cyclo[CCCHCHCH] adsorbed on Al-terminated RuAl(100) / r2SCAN+rVV10//rev-vdW-DF2 (remark: the same calculation in rev-vdW-DF2 missed its lab check) / formation energy (reference species: CH4(g), H2(g)) 6.35 eV
amorphous In-Ga-Zn oxide (In:Ga:Zn = 5:1:6), O atom (bonded to 1 In and 3 Zn; 3.13 Å from the defect) at an O vacancy holding two H (charge +2; as one H on metal and a hydroxyl; the missing O was bonded to 1 In, 1 Ga and 1 Zn; nearest metals Zn at 1.7 Å, Ga at 2.0 Å, In at 2.8 Å, Zn at 3.3 Å and Zn at 3.3 Å) / DFT (r2SCAN) (remark: not checked against measurements; a learned potential made the glass; without the cell's charged background, about 0.2 eV higher per unit of positive charge; with the core hole its sign may differ) / initial-state contribution to the O 1s binding energy shift from the average over O atoms in the defect-free film 0.20 eV / O 1s binding energy shift in the initial-state approximation, relative to the same atom without the defect -0.02 eV
O-doped wurtzite Al0.75Sc0.25N with O on 6.25% of anion sites and charge-compensating vacancies on 2.08% of cation sites, zero stress, single Al35Sc12N45O3 SQS, homogeneous polarization switching via the nonpolar h-BN-like phase / DFT (LDA) / ½ΔP on switching, c-axis component 112.6 μC cm⁻²
wz-AlN:Be,Sn with 8.33% Be and 8.33% Sn as percentages of all cation sites, stress-free, Al40Be4Sn4N48 SQS supercell, one configuration / DFT (PBEsol) (remark: the same calculation in r2SCAN+rVV10 missed its lab check) / thickness coupling coefficient kt² 8.0 %
amorphous HfO2 with 6.7 OH groups/nm², S atom (bonded to H and C, and to Hf of the surface) of intact adsorbed BuSH, adsorbed at a surface density of 0.84 × 10¹⁴ per cm² / HSE06 ΔSCF on r2SCAN+rVV10 geometries (remark: its lab check passed, but had no case like this; one small patch, and a learned potential made the glass) / S 2p3/2 XPS peak position on a binding-energy scale zeroed at the adsorbate-free surface's vacuum level and calibrated with one measured line 168.25 eV
the gas-phase dissociative electron attachment e⁻ + IrHF2 → IrHF + F⁻ / B2GP-PLYP-D3(BJ)//ωB97X-D3(BJ) (remark: not checked against measurements; a ground state's spin is unsure) / thermochemical onset at 0 K 1.37 eV
Br-covered Pt(111) at a coverage of 7.5 Br atoms/nm², starting from the clean surface, reaction HBr(g) → Br(surface) + 1/2 H2(g), periodic surface cell, 0.80 nm² in area / r2SCAN+rVV10 (remark: this method missed its lab check; a rebuilt layer, which a real surface needn't reach; r2SCAN+rVV10's magnetism here may be an artefact) / avg. reaction energy, zero to current coverage -0.93 eV
an isolated pair of neutral La and Hf atoms, lowest electronic state found, relative to the separate atoms / scalar-relativistic PBE0 (remark: not checked against measurements; lacks spin-orbit coupling, which matters here) / E_int at R = 1.1 Å 192.0 eV / E_int at R = 1.2 Å 124.5 eV / E_int at R = 1.3 Å 81.61 eV / E_int at R = 1.4 Å 53.09 eV / E_int at R = 1.5 Å 34.32 eV / E_int at R = 1.6 Å 21.68 eV
gaseous CdCl2, name: cadmium dichloride / ωB97M-V//ωB97X-D3(BJ) (remark: not checked against measurements) / adiabatic ionization energy (AIE) 11.35 eV / vertical electron affinity 0.47 eV / adiabatic electron affinity (EA_a) 1.49 eV / anion vertical detachment energy 2.57 eV
hexafluorobutadiene adsorbed on a free monolayer of MoS2, with one top S in 16 missing, adsorbed without dissociation, 0.72/nm² / ωB97M-V//r2SCAN+rVV10 (remark: not checked against measurements) / E_slab+ads − E_slab − E_ads,free -0.53 eV
amorphous 2:1:1 indium-gallium-zinc oxide, In atom (bonded to 5 O; 3.10 Å from the defect) at interstitial H (charge -1; as H on metal; nearest metals Ga at 1.8 Å, In at 2.0 Å, Zn at 2.5 Å, In at 3.1 Å and Ga at 3.2 Å) / DFT (r2SCAN) (remark: such values missed their lab check, which had only other elements; a learned potential made the glass; usually not the lowest form at this charge; the sign means little, as η is near 1) / C_Q(¹¹⁵In) -218 MHz / electric-field-gradient (EFG) asymmetry η 0.99
O vacancy near the amorphous Al2O3/β-Ga2O3(-201) interface, at a depth of 3.4 Å in amorphous Al2O3 from interface 2, 3-fold coordinated by Al / hybrid DFT (HSE06) (remark: one site in one model; a metastable level; this method missed its lab check) / (+1/0) charge transition level above the VBM of β-Ga2O3 3.75 eV / transition level below conduction band of β-Ga2O3 (+1/0) 0.44 eV / (+1/0) charge transition level above the VBM of amorphous Al2O3 3.04 eV / trap depth below the conduction band of amorphous Al2O3, +1/0 transition 2.40 eV